Task: estimate the HSE06 result for Si on In's site next to interstitial H in zinc-blende InP (space group F-43m) (in its lowest form at each charge).
Answer: relaxation volume of the defect with charge 0 -13.5 Å^3, slope of the defect formation energy versus biaxial strain in the (001) plane (tensile positive) for charge state 0 54 meV/%, strain derivative of the defect formation energy for uniaxial stress along [110] (tensile strain positive), charge state 0, minimum over defect orientations 24 meV/% and maximum ∂E_form/∂ε over orientations, uniaxial tension along [110] with lateral relaxation, charge state 0 30 meV/%

Task: estimate the ωB97X-D3(BJ) result for the gas-phase ligand exchange SiH₂Br₂ + SiH₄ → 2 SiH₃Br.
Answer: ΔS‡(298 K, 1 bar) relative to separated reactants on the singlet surface -131.7 J/(mol K) and zero-point vibrational energy contribution to the enthalpy of activation from separated reactants along the singlet path 6.7 kJ/mol

Task: estimate the DD-PBE0 on HSE06 geometries result for a Ta substitutional on Zr (Ta_{Zr}) in monoclinic zirconia (charge 0, spin 1/2, about C1 symmetry, nucleus: Zr with 7 O at 2.06 to 2.27 Å, 3.47 Å from the atom with the most spin).
Answer: net spin within the atom's Voronoi cell 0.013 electrons

Q: What does ωB97M-V//ωB97X-D3(BJ) give for the gas-phase oxidative addition Ru(PF3)4 + HCl → RuHCl(PF3)4?
A: The Eckart tunneling correction factor for the highest transition state at 100 °C is 1, the Eckart tunneling correction factor for the highest transition state at 200 °C is 1, the Eckart tunneling correction factor for the highest transition state at 300 °C is 1 and the Eckart tunneling correction factor for the highest transition state at 400 °C is 1.

Task: estimate the HSE06 result for an O vacancy with one H 4.1 Å away (charge 0; as H on metal; the missing O was bonded to 2 In, 1 Ga and 1 Zn; the metals nearest to the vacant site are In at 1.9 Å, In at 2.1 Å, Zn at 2.2 Å, Ga at 3.3 Å and Ga at 3.4 Å) in non-crystalline InGaZnO₄ (remark: not checked against measurements; a learned potential made the glass; it may ionize in a larger cell).
Answer: energy with respect to the mean of the two adjacent charge states (positive means this state is never stable) 0.79 eV

Task: estimate the rev-vdW-DF2 result for AlH3(N(CH3)3) adsorbed on Al-terminated Al3Ti(110) precovered with 15.0 F per nm² (1.4 nm² cell) (remark: the surface itself rearranges; the layer rearranges into a lower form than its reference; an adsorbed state may be short-lived; it may split as it lands; may include a further rebuilding of the surface).
Answer: adsorbate net charge from Bader charge analysis 0.12 e, adsorption-induced work function shift Δφ -1.71 eV and highest harmonic vibrational frequency of the adsorbate 3079 cm-1

Q: What does HSE06 give for F on O's site next to La on Zr's site in ZrSiO4 (space group I41/amd) (charge +1, spin 1/2, about C1 symmetry, nucleus: O with 1 Si at 1.66 Å and 2 Zr at 2.21 to 2.30 Å, 2.26 Å from the atom with the most spin) (remark: the defect's images may have set the spin's place)?
A: The isotropic hyperfine parameter a for ¹⁷O is -54.3 MHz, the A_dip(¹⁷O) (A∥ = A_iso + 2A_dip) is -58.0 MHz, the net spin within the atom's Voronoi cell is 0.349 electrons, the integrated s spin density inside the atomic PAW sphere is 0.009 electrons and the integrated p spin density inside the atomic PAW sphere is 0.301 electrons.

Q: What does TASK give for interstitial O near the orthorhombic HfO₂(100)/amorphous SiO₂ interface (0.1 Å into the orthorhombic HfO2 from interface 1, bonded to 1 Hf + 1 O at charge +1, bonded to 1 Hf + 1 Si at charge -2) (remark: one site in one model; shallow levels aren't counted)?
A: The thermodynamically stable charge state at E_F = E_VBM of orthorhombic HfO₂ is 1 e and the equilibrium defect charge state for E_F at the orthorhombic HfO₂ CBM is -2 e.